Simulation summary

Crystal, Space group, Case, Method, Remark, Result
BaCaSrFeO6, I-4, -, HSE06, -, net magnetization 0.40 μ_B/atom
Zr3GeO8, I-42m, "Re substituting for Zr (4-fold site), 1 in 12", SevenNet-0 (machine-learned potential), -, substitution energy 6.78 eV
Sr2AlBiO6, I4/m, "(100) surface, 11.1 Å film", PBEsol, -, ionization potential 5.79 eV
BaRuO3, P63mc, "fluorine substituting for oxygen, with 5.56% fluorine", r²SCAN, "doubtful: the cells may differ in a second way, such as a distortion that only some of them made, so their differences needn't come from the stated change", DOS near EF (about ±0.4 eV) 0.511 states/eV per atom